DFT results

PBE run on In2GaP2As (Imm2) finished: Voigt–Reuss–Hill shear modulus = 33.94 GPa, Hill-averaged Young's modulus = 85.67 GPa, Poisson's ratio (Voigt–Reuss–Hill average) = 0.262, estimated Vickers hardness (empirical correlation) = 5.125 GPa, longitudinal wave speed cL in a polycrystal = 4.731 km/s
MEAM (force field) run on Fe4CoNi (Amm2) finished: Voigt–Reuss–Hill shear modulus = 66.38 GPa, Hill-averaged Young's modulus = 178.3 GPa
MACE-MPA-0 (machine-learned potential) run on SbO2Br (P4/mmm) finished: Voigt–Reuss–Hill shear modulus = 47.80 GPa, Hill-averaged Young's modulus = 118.5 GPa, single-crystal elastic constant C11 = 291.0 GPa, single-crystal elastic constant C12 = 1.35 GPa, single-crystal elastic constant C13 = 11.03 GPa, single-crystal elastic constant C33 = 113.6 GPa
PET-OMat-S (machine-learned potential) run on ZrTaSi2 (Pmc21) finished: Voigt–Reuss–Hill shear modulus = 100.8 GPa, Hill-averaged Young's modulus = 251.1 GPa, Poisson's ratio (Voigt–Reuss–Hill average) = 0.246, longitudinal wave speed cL in a polycrystal = 6.013 km/s, transverse sound velocity vt of the polycrystalline aggregate = 3.491 km/s, θD from elastic constants = 453.2 K
EAM (force field) run on CoNi2Pd (I-4m2) finished: Voigt–Reuss–Hill shear modulus = 56.91 GPa, Hill-averaged Young's modulus = 152.7 GPa, single-crystal elastic constant C11 = 198.2 GPa, single-crystal elastic constant C12 = 143.0 GPa, single-crystal elastic constant C13 = 138.9 GPa, single-crystal elastic constant C33 = 205.2 GPa
PET-OMAD-S (machine-learned potential) run on ZrVC2 (P4/mmm) finished: Voigt–Reuss–Hill shear modulus = 158.5 GPa, Hill-averaged Young's modulus = 393.3 GPa, single-crystal elastic constant C11 = 463.8 GPa, single-crystal elastic constant C12 = 184.9 GPa, single-crystal elastic constant C13 = 104.9 GPa, single-crystal elastic constant C33 = 556.2 GPa
SevenNet-l3i5+D3(BJ) (machine-learned potential) run on InAl3O6 (R3) finished: Voigt–Reuss–Hill shear modulus = 110.9 GPa, Hill-averaged Young's modulus = 282.6 GPa, single-crystal elastic constant C11 = 395.3 GPa, single-crystal elastic constant C12 = 162.1 GPa, single-crystal elastic constant C13 = 110.0 GPa, single-crystal elastic constant C33 = 340.0 GPa
SevenNet-l3i5 (machine-learned potential) run on ordered TiTa1.5Nb0.5N3 (P-6m2) finished: Voigt–Reuss–Hill shear modulus = 124.4 GPa, Hill-averaged Young's modulus = 325.9 GPa, single-crystal elastic constant C11 = 522.6 GPa, single-crystal elastic constant C12 = 240.9 GPa, single-crystal elastic constant C13 = 162.6 GPa, single-crystal elastic constant C33 = 421.2 GPa
PET-OMat-S+D3(BJ) (machine-learned potential) run on AsSbSe3 (Pnma) finished: Voigt–Reuss–Hill shear modulus = 11.65 GPa, Hill-averaged Young's modulus = 30.73 GPa, Poisson's ratio (Voigt–Reuss–Hill average) = 0.319
SevenNet-l3i5 (machine-learned potential) run on La2CH (R-3m) finished: Voigt–Reuss–Hill shear modulus = 26.10 GPa, Hill-averaged Young's modulus = 67.40 GPa, single-crystal elastic constant C11 = 100.5 GPa, single-crystal elastic constant C12 = 37.31 GPa, single-crystal elastic constant C13 = 34.36 GPa, single-crystal elastic constant C33 = 76.29 GPa
MEAM (force field) run on Fe3Co5 (Pmm2) finished: Voigt–Reuss–Hill shear modulus = 78.01 GPa, Hill-averaged Young's modulus = 208.9 GPa, Poisson's ratio (Voigt–Reuss–Hill average) = 0.339, longitudinal wave speed cL in a polycrystal = 6.181 km/s, transverse sound velocity vt of the polycrystalline aggregate = 3.049 km/s, θD from elastic constants = 452.4 K
PET-OMat-S (machine-learned potential) run on Li2VS2 (P-4m2) finished: Voigt–Reuss–Hill shear modulus = 15.26 GPa, Hill-averaged Young's modulus = 39.97 GPa, single-crystal elastic constant C11 = 56.25 GPa, single-crystal elastic constant C12 = 34.78 GPa, single-crystal elastic constant C13 = 22.18 GPa, single-crystal elastic constant C33 = 47.86 GPa